DFT results

[PBEsol] Ru7Ta4Ti (No. 156): density of electronic states g(E) within roughly 0.4 eV on either side of the Fermi level = 1.088 states/eV per atom
[BEEF-vdW] Mo2IrCo (P4/mmm), Ni substituting for Co, 1 in 8: density of electronic states g(E) within roughly 0.4 eV on either side of the Fermi level = 0.812 states/eV per atom
[HISS] RuPt2Al4 (R-3m): density of electronic states g(E) within roughly 0.4 eV on either side of the Fermi level = 0.217 states/eV per atom
[rev-vdW-DF2] Ca2CuGe2 (No. 12): density of electronic states g(E) within roughly 0.4 eV on either side of the Fermi level = 0.348 states/eV per atom
[PBEsol] Al3Ru6TaTi2 (No. 164): density of electronic states g(E) within roughly 0.4 eV on either side of the Fermi level = 0.706 states/eV per atom, Hill-averaged shear modulus G_H = 105.2 GPa, VRH Young's modulus = 275.1 GPa, elastic stiffness c11 = 380.8 GPa, elastic stiffness c12 = 167.6 GPa, elastic stiffness c13 = 166.0 GPa
[PBEsol] MoTa3W2 (No. 156), Mo-site vanadium, 1 out of 6: density of electronic states g(E) within roughly 0.4 eV on either side of the Fermi level = 0.768 states/eV per atom
[r2SCAN+SOC] HfMg3Ni4 (No. 123): density of electronic states g(E) within roughly 0.4 eV on either side of the Fermi level = 0.574 states/eV per atom
[r2SCAN] CoNa2Se2 (No. 72), neutral antisite Se on the Co sublattice, supercell size: 30 atoms (remark: not the ground state): density of electronic states g(E) within roughly 0.4 eV on either side of the Fermi level = 0.333 states/eV per atom, spin polarisation of the electronic states near the Fermi level = -15.71 %, total spin magnetic moment of the cell = 15.39 μB, largest atomic spin magnetic moment = 2.359 μB
[WC] NiAs-type ScTe, Sc-site W, 1 out of 24: density of electronic states g(E) within roughly 0.4 eV on either side of the Fermi level = 0.822 states/eV per atom
[PBEsol] Ga8La2Ni (No. 65): density of electronic states g(E) within roughly 0.4 eV on either side of the Fermi level = 0.423 states/eV per atom
[r2SCAN] AuFe2Pd5 (No. 55), neutral Au-site vacancy, supercell size: 32 atoms: density of electronic states g(E) within roughly 0.4 eV on either side of the Fermi level = 0.695 states/eV per atom, spin polarisation of the electronic states near the Fermi level = -56.32 %, total spin magnetic moment of the cell = 34.07 μB, largest atomic spin magnetic moment = 3.604 μB
[r2SCAN] Ge2Nb (No. 153), Ge-site Mn, 1 out of 18: density of electronic states g(E) within roughly 0.4 eV on either side of the Fermi level = 0.337 states/eV per atom, spin polarisation of the electronic states near the Fermi level = -2.64 %, total spin magnetic moment of the cell = 3.963 μB, largest atomic spin magnetic moment = 3.902 μB
[r2SCAN] Co8NbTa3 (No. 156), Co-site Ir (site 3 of 4), 1 out of 24: density of electronic states g(E) within roughly 0.4 eV on either side of the Fermi level = 1.193 states/eV per atom, spin polarisation of the electronic states near the Fermi level = -15.10 %, largest atomic spin magnetic moment = 1.772 μB
[PBEsol] Heusler AlHfNi2, Hf-site Ti, 1 out of 8: density of electronic states g(E) within roughly 0.4 eV on either side of the Fermi level = 0.673 states/eV per atom
[PBEsol] C2S2Sc3Y (No. 156): density of electronic states g(E) within roughly 0.4 eV on either side of the Fermi level = 0.119 states/eV per atom
[rev-vdW-DF2] Y8GaAl2 (P-1), neutral Al interstitial, 33-atom cell: density of electronic states g(E) within roughly 0.4 eV on either side of the Fermi level = 1.031 states/eV per atom
[PBEsol] WPtAl (I-4m2), neutral W vacancy (next to 6 Al, 4 Pt and 2 W), 24-atom cell: density of electronic states g(E) within roughly 0.4 eV on either side of the Fermi level = 0.568 states/eV per atom
[r2SCAN+SOC] Bi3Ga3Y10 (No. 189), neutral Y-site vacancy (next to 2 Bi, 3 Ga and 10 Y), supercell size: 32 atoms: density of electronic states g(E) within roughly 0.4 eV on either side of the Fermi level = 0.753 states/eV per atom
[r2SCAN+rVV10] HfNi4Zr (No. 216), neutral Ni-site vacancy, supercell size: 24 atoms: density of electronic states g(E) within roughly 0.4 eV on either side of the Fermi level = 0.842 states/eV per atom
[HISS] Pd2ScTi (No. 123): density of electronic states g(E) within roughly 0.4 eV on either side of the Fermi level = 0.621 states/eV per atom
[BLYP] h-Al2Ti: density of electronic states g(E) within roughly 0.4 eV on either side of the Fermi level = 0.487 states/eV per atom
[revTPSS] Mg5Au6Ga (C2/m) (remark: doubtful): density of electronic states g(E) within roughly 0.4 eV on either side of the Fermi level = 0.327 states/eV per atom
[HSE06] D019 Ti3Sn (P63/mmc), Pb substituting for Sn, 1 in 6: density of electronic states g(E) within roughly 0.4 eV on either side of the Fermi level = 0.788 states/eV per atom
[r2SCAN+D3(BJ)] S4Se4Sn3Ta (No. 10), neutral Se-site vacancy (next to 3 Sn), supercell size: 24 atoms: density of electronic states g(E) within roughly 0.4 eV on either side of the Fermi level = 0.252 states/eV per atom
[BEEF-vdW] NbTa4Ti2 (No. 2), neutral antisite Ta on the Ti sublattice, supercell size: 35 atoms: density of electronic states g(E) within roughly 0.4 eV on either side of the Fermi level = 1.429 states/eV per atom
[MVS] SSe3SnTa (No. 156), neutral antisite Sn on the S sublattice, supercell size: 24 atoms: density of electronic states g(E) within roughly 0.4 eV on either side of the Fermi level = 0.322 states/eV per atom
[optB88-vdW] CSi7 (No. 115), neutral Si-site vacancy (site 1 of 4), supercell size: 32 atoms: density of electronic states g(E) within roughly 0.4 eV on either side of the Fermi level = 0.177 states/eV per atom
[LDA] Hf2NbO8Ti (No. 1), neutral Hf self-interstitial, supercell size: 36 atoms: density of electronic states g(E) within roughly 0.4 eV on either side of the Fermi level = 0.362 states/eV per atom, total spin magnetic moment of the cell = 0.042 μB, largest atomic spin magnetic moment = 0.019 μB
[PBEsol] HfNi2Si2 (No. 139), Si-site Li, x_Li = 10%: density of electronic states g(E) within roughly 0.4 eV on either side of the Fermi level = 0.598 states/eV per atom
[PBEsol] AuCu4La2Sn3 (No. 21): density of electronic states g(E) within roughly 0.4 eV on either side of the Fermi level = 0.455 states/eV per atom
[HISS] PPt6Y2 (No. 12), neutral Pt-site vacancy (next to 1 P), supercell size: 36 atoms: density of electronic states g(E) within roughly 0.4 eV on either side of the Fermi level = 0.298 states/eV per atom
[MGGAC] Bi2Hf3P2Ti (No. 156), Bi-site Sb (next to 6 Hf), 1 out of 8: density of electronic states g(E) within roughly 0.4 eV on either side of the Fermi level = 0.319 states/eV per atom